Computed values

1. LiHgO (I4/mmm): r²SCAN E_f -1.2 eV/atom
2. Mg4TaN4 (R-3m): r²SCAN net magnetic moment μ 0.0 μ_B/atom
3. HfInBiSe (P-3m1): r²SCAN+rVV10 density ρ 8.72 g/cm^3, formation energy ΔE_cp relative to the most competing phases 254 meV per atom, cohesive energy 4.10 eV/atom, total DOS at the Fermi energy 0.61 per eV per atom
4. Ca3CSe (Imm2): r²SCAN E_f -0.8 eV/atom
5. Bi2Sb2S3 (R-3m): r²SCAN+rVV10 G-modulus 20 GPa, elastic modulus 51 GPa
6. Ca2HfH8 (P-3m1), (01-11) surface: r²SCAN (remark: perhaps lowered by a distortion) surface energy γ 0.1 J/m²
7. Lu6MnCo9Si2 (P-3m1): r²SCAN volume per atom 15 Å³/atom
8. Sc2CrMoN5 (P3m1): r²SCAN net magnetic moment μ 0.0 μ_B/atom